Calculated properties

## monoclinic Sb3S4Cl [Cc]
HSE06 hybrid DFT results
computed band gap: 2.9 eV

## monoclinic InAsTe3 [P2_1/m]
r2SCANh results
computed band gap: 0.3 eV

## hexagonal Hf2CdC [P6_3/mmc]
r2SCAN meta-GGA results
computed band gap: 0.0 eV

## rhombohedral magnesium carbodiimide [R-3m]
HSE06 hybrid DFT results
computed band gap: 5.0 eV

## monoclinic TiW2O8 [C2/c]
HSE06 hybrid DFT results
computed band gap: 3.9 eV

## hexagonal WSi2 [P6222]
HSE06 hybrid DFT results
computed band gap: 0.4 eV
experiment: WSi2 (hexagonal, P6222): band gap = 0.4 eV (film, resistivity vs temperature)

## monoclinic RbNbCl6 [C2/c]
HSE06 hybrid DFT results
computed band gap: 3.3 eV

## cubic Ti7TaC8 [Fm-3m]
r2SCAN meta-GGA results
computed band gap: 0.0 eV

## tetragonal ThTiO4 [I4_1/a]
HSE06 hybrid DFT results
computed band gap: 5.5 eV

## two-layer pseudowollastonite (monocalcium silicate) [C2/c]
HSE06 hybrid DFT results
computed band gap: 6.5 eV

## Li2HgSnSe4 [I-42m]
HSE06 hybrid DFT results
computed band gap: 1.8 eV
experiment: Li2HgSnSe4 (Pmn21): band gap = 1.93 eV (single crystal)

## Li8As2Te [Immm]
HSE06 hybrid DFT results
computed band gap: 1.8 eV

## cubic Sc4C3 [I-43d]
DD-r2SCANH results
computed band gap: 0.8 eV

## Sr2Ga2S5 [Pbca]
HSE06 hybrid DFT results
computed band gap: 3.7 eV

## Cd2ZnS3 [Imm2]
TASK results
computed band gap: 2.9 eV

## trigonal KAsTeO6 [P-31c], no spin
r2SCAN meta-GGA results
computed band gap: 3.8 eV

## monoclinic CdSb2F8 [C2/m]
HSE06 hybrid DFT results
computed band gap: 5.4 eV

## orthorhombic Cu2CdGeSe2S2 [Pmn2_1]
HSE06 hybrid DFT results
computed band gap: 1.2 eV

## double perovskite Sr2AlSbO6
HSE06 hybrid DFT results
computed band gap: 4.2 eV

## tetragonal Y2PPo [I4_1/amd]
r2SCAN meta-GGA results
computed band gap: 0.0 eV

## CuHgMn2O6 [C2/m]
r2SCANh results
computed band gap: 2.5 eV

## tetragonal silver orthosilicate [P4_2/n]
HSE06 hybrid DFT results
computed band gap: 1.9 eV

## triclinic In3SbSe6 [P-1]
DD-r2SCANH with spin-orbit coupling results
computed band gap: 1.7 eV

## monoclinic Sr3NbO6 [P2_1/c]
r2SCANh results
computed band gap: 0.3 eV

## orthorhombic CdVO3Cl [Pnma]
HSE06 hybrid DFT results
computed band gap: 4.1 eV

## monoclinic Sc6As5Te [C2/m]
DFT (PBEsol) results
computed band gap: 0.0 eV

## orthorhombic ordered Cd0.5Zn0.5Sb [P2_12_12_1]
HSE06 hybrid DFT results
computed band gap: 0.5 eV

## rocksalt barium monosulfide
HSE06 hybrid DFT results
computed band gap: 3.1 eV
experiment: band gap = 3.8 eV (rock salt, indirect)

## tetragonal lithium titanosilicate [P4/nmm]
HSE06 hybrid DFT results
computed band gap: 5.2 eV

## monoclinic Na3Mg2SbO6 [C2/m]
HSE06 hybrid DFT results
computed band gap: 5.2 eV

## monoclinic CuMg2InSe4 [Cm]
DD-r2SCANH with spin-orbit coupling results
computed band gap: 1.1 eV

## triclinic Bi4Ta2O11 [P-1]
HSE06 hybrid DFT results
computed band gap: 4.1 eV